Simulation summary

- Au2FORb6 [R-3m]: r²SCAN+rVV10 resistivity–mean free path product along the worst axis 116 ×10⁻¹⁶ Ω m²
- intermetallic MgAgZnAl2 [I4mm]: r2SCAN resistivity–mean free path product along the worst axis 13.0 ×10⁻¹⁶ Ω m²
- intermetallic RhIrPt2 [P4mm]: r2SCAN resistivity–mean free path product along the worst axis 7.23 ×10⁻¹⁶ Ω m²
- ScTa2Ru5B2 [Cmmm]: r2SCAN resistivity–mean free path product along the worst axis 34.2 ×10⁻¹⁶ Ω m²